Simulation summary

| compound | space group | theory | result |
|---|---|---|---|
| Ti4SnGeC2 | P-6m2, #187 | r²SCAN | Fermi-level DOS including spin-orbit effects 0.40 per eV per atom |
| Ba2PdAmO6 | Fm-3m, #225 | r²SCAN | Fermi-level DOS including spin-orbit effects 0.27 per eV per atom |
| TiIrO4 | Cmmm, #65 | r²SCAN | Fermi-level DOS including spin-orbit effects 0.45 per eV per atom; cohesive energy including spin-orbit coupling 5.82 eV per atom |
| VFeIr2 | P4/mmm | r²SCAN | Fermi-level DOS including spin-orbit effects 0.93 per eV per atom; cohesive energy including spin-orbit coupling 5.90 eV per atom |
| CaIr5Zn7 | Imm2 | r²SCAN | Fermi-level DOS including spin-orbit effects 0.63 per eV per atom; cohesive energy including spin-orbit coupling 3.71 eV per atom |
| Ag2TaF8 | C2/m, #12 | r2SCAN+rVV10 | Fermi-level DOS including spin-orbit effects 0.11 per eV per atom |
| VWMn2 | P4/mmm, #123 | r²SCAN | Fermi-level DOS including spin-orbit effects 0.76 per eV per atom; cohesive energy including spin-orbit coupling 4.63 eV per atom |
| Rb4HgBr7 | C2/m, #12 | r2SCAN+rVV10 | Fermi-level DOS including spin-orbit effects 0.05 per eV per atom |
| Y2Pt4Ga3Sn | P-4m2 | r²SCAN | Fermi-level DOS including spin-orbit effects 0.35 per eV per atom |
| MnRh4Sn2 | R-3m, #166 | r²SCAN | Fermi-level DOS including spin-orbit effects 0.36 per eV per atom |
| Hf3V2Al6 | Pmmn, #59 | r²SCAN | Fermi-level DOS including spin-orbit effects 0.48 per eV per atom; cohesive energy including spin-orbit coupling 4.85 eV per atom |
| Ca2Sc2Sb2P | I4/mmm, #139 | r2SCAN+rVV10 | Fermi-level DOS including spin-orbit effects 0.60 per eV per atom |
| MgPtAuZn | I-4m2, #119 | r²SCAN | Fermi-level DOS including spin-orbit effects 0.38 per eV per atom |
| Ag5AuF2 | I4/mmm, #139 | r²SCAN | Fermi-level DOS including spin-orbit effects 0.16 per eV per atom |
| Y4CuSn8 | Pmm2, #25 | r²SCAN | Fermi-level DOS including spin-orbit effects 0.37 per eV per atom |
| BaIrSi2 | C2221 | r²SCAN | Fermi-level DOS including spin-orbit effects 0.38 per eV per atom |
| LaRhIrSb2 | P4/nmm, #129 | r²SCAN | Fermi-level DOS including spin-orbit effects 0.59 per eV per atom |
| MgPt2Zn2 | C2/m, #12 | r²SCAN | Fermi-level DOS including spin-orbit effects 0.33 per eV per atom; cohesive energy including spin-orbit coupling 3.57 eV per atom |
| CaAu8Al4 | I4/mmm, #139 | r²SCAN | Fermi-level DOS including spin-orbit effects 0.30 per eV per atom |
| V5FeIr4 | P4/mmm | r²SCAN | Fermi-level DOS including spin-orbit effects 0.90 per eV per atom; cohesive energy including spin-orbit coupling 5.76 eV per atom |
| AsIF3 | Pc | r2SCAN+rVV10 | Fermi-level DOS including spin-orbit effects 0.10 per eV per atom |
| ordered Zr2.5Ti2.5Sn3 | Amm2, #38 | r²SCAN | Fermi-level DOS including spin-orbit effects 0.60 per eV per atom |
| ZrIrSn | F-43m, #216 | r²SCAN | Fermi-level DOS including spin-orbit effects 1.49 per eV per atom |
| MoFePt4 | C2/m, #12 | r²SCAN | Fermi-level DOS including spin-orbit effects 0.57 per eV per atom |
| HfTi3Bi | C2/m, #12 | r²SCAN | Fermi-level DOS including spin-orbit effects 0.49 per eV per atom |
| Mg2RhBi5 | Cmcm, #63 | r2SCAN+rVV10 | Fermi-level DOS including spin-orbit effects 0.47 per eV per atom |
| Sr2Ag3Au | Cm, #8 | r²SCAN | Fermi-level DOS including spin-orbit effects 0.33 per eV per atom |
| Ti2Ni2Sn | Cmmm, #65 | r²SCAN | Fermi-level DOS including spin-orbit effects 0.55 per eV per atom |
| MgCrAu6 | P4/mmm | r²SCAN | Fermi-level DOS including spin-orbit effects 0.36 per eV per atom |
| Co2Pt9Cu | P4/mmm | r²SCAN | Fermi-level DOS including spin-orbit effects 0.86 per eV per atom; cohesive energy including spin-orbit coupling 5.08 eV per atom |
| Ti3TaTe8 | R-3m, #166 | r2SCAN+rVV10 | Fermi-level DOS including spin-orbit effects 0.45 per eV per atom |
| Sr2MnAu3Sb4 | P-4m2, #115 | r2SCAN+rVV10 | Fermi-level DOS including spin-orbit effects 0.15 per eV per atom |